According to SevenNet-l3i5 (machine-learned potential), InAl3As4 [Pmm2] has a lowest optical phonon at the zone centre (negative if imaginary) of 62.48 cm⁻¹.
At the r2SCAN level, YCo2B2 [No. 139] shows a resistivity from phonons at 300 K (in the basal plane) of 14.82 μΩ cm, a resistivity from phonons at 300 K (along c) of 9.576 μΩ cm, an electron-phonon coupling constant λ of 0.230 and an electrons' mean free path at 300 K of 12.27 nm.
According to r²SCAN+rVV10, AgCu2Al [No. 25] has an energy of formation of -0.06 eV per atom.
According to r2SCAN, Mg2PbGeAs4 [No. 82] has a lattice constant a of 6.047 Å, a lattice constant c of 11.76 Å, a density of 4.850 g/cm³ and a mean distance to the nearest neighbour of 2.519 Å.
According to PBEsol, BaCaAlAu2 [I-4m2] has a volume of 25.6 Å³ per atom.
At the r²SCAN+D3(BJ) level, RaAlInBr6 [R3] shows a density of 4.040 g/cm³, a mean distance to the nearest neighbour of 2.561 Å, a lattice constant a of 7.232 Å, a lattice constant c of 23.06 Å, a mean distance from In to its 4 nearest neighbours of 2.616 Å and a mean distance from Al to its 4 nearest neighbours of 2.411 Å.
According to HSE06, NaHgSbTe4 [No. 82] has a bulk modulus of 11 GPa.
According to r2SCAN, PtNiCuAl3 [P4mm] (remark: without LO-TO splitting) has a top optical phonon of 372 cm⁻¹.
At the PBEsol level, MgHfAu2 [Fm-3m] (remark: without LO-TO splitting) shows a top optical phonon of 242 cm⁻¹.
According to B1WC, ScInSe2 [No. 194] (ε_biax = -1% in the (0001) plane) has a volume of 23.9 Å³ per atom.
According to LDA, Cu2P [Fm-3m] (remark: without LO-TO splitting) has a top optical phonon of 304 cm⁻¹.
At the r2SCAN level, Ba3Mn2O5 [No. 71] (remark: not the ground state) shows a density of states within about 0.2 eV of the Fermi level of 0.136 states/eV per atom, a spin polarisation near the Fermi level of 19.71 % and a largest spin moment on one atom of 3.200 μB.
According to PBEsol, TaNbInC [No. 187] has a bulk modulus of 180 GPa.
At the r2SCAN level, Ag2H6P2IBr [Pm] shows a mean electron mass of 0.35 electron masses.
At the SOGGA level, Pb2AlNbO6 [No. 225] shows a mean electron mass of 0.55 electron masses.
At the vdW-DF3-opt1 level, KNa2POS3 [No. 8] shows a computed smallest direct gap of 3.166 eV.
At the HSE06 level, BaRh2Mg3 [P6/mmm] shows an energy of formation of -0.38 eV per atom.
At the HSE06 level, FeNi2HgN [No. 123] (remark: doubtful) shows a computed band gap of 0.00 eV.
According to HSE06, ZrNi6Al [No. 123] (remark: without LO-TO splitting) has a top optical phonon of 325 cm⁻¹.
At the PBEsol level, LiNbO3-type ZnSnO3 (uniaxial strain ∥ [0001]: +1.5%) (remark: without LO-TO splitting) shows a top optical phonon of 663 cm⁻¹.
According to LDA, NiPt5Fe2 [No. 139] (-3.6% biaxial strain parallel to (001), zero out-of-plane strain) has a density of states within about 0.2 eV of the Fermi level of 1.184 states/eV per atom, a spin polarisation near the Fermi level of -56.21 % and a largest spin moment on one atom of 2.897 μB.
According to HSE06, CdRhNiPb [F-43m] has a density of states within about 0.2 eV of the Fermi level of 0.481 states/eV per atom, a mean Fermi velocity of 7.185 10⁵ m/s, an elastic constant C11 of 128.3 GPa, an elastic constant C12 of 134.6 GPa and an elastic constant C44 of 49.32 GPa.
According to PET-OMAD-S (machine-learned potential), MgZr2In [No. 225] has a lowest optical phonon at the zone centre (negative if imaginary) of 151.0 cm⁻¹.
At the PBEsol level, Ba2SrCaTe4 [Cmmm] shows a volume of 38.2 Å³ per atom.
At the SevenNet-l3i5 (machine-learned potential) level, TiAu2Cu [P4mm] shows a volume of 16.4 Å³ per atom.
At the PBEsol level, ZrTaSi [No. 189] (remark: without LO-TO splitting) shows a top optical phonon of 449 cm⁻¹.
According to PET-OMat-S (machine-learned potential), BaCuGa3 [No. 107] has a lowest optical phonon at the zone centre (negative if imaginary) of 70.85 cm⁻¹.
At the PBEsol level, CrRu2Ga [No. 225] shows a volume of 13.0 Å³ per atom.
According to BEEF-vdW, BaSrCuAs2 [No. 36] ([001], [010] shear strain component = +4.5%) (remark: doubtful: it relaxed to a cell whose proportions differ from the given one's by over 8%) has a density of states within about 0.2 eV of the Fermi level of 0.665 states/eV per atom, an energy relative to the unstrained cell of 3.078 meV/atom and a shear stress of 0.721 GPa.
At the AM05 level, WVSiN [No. 25] shows a density of states within about 0.2 eV of the Fermi level of 0.560 states/eV per atom and a mean Fermi velocity of 2.744 10⁵ m/s.
According to HSE06, ZnTe [No. 59] has a computed band gap of 2.15 eV. When ZnTe (F-43m) is measured, the band gap is 2.3 eV (bulk).
At the PBEsol+DMFT level, Ta2Ti4CN2 [No. 5] shows a largest lasting moment of a d shell in the paramagnet of 0.126 μB, a largest instantaneous moment of a d shell of 1.565 μB and a mass enhancement of the quasiparticles of 1.131.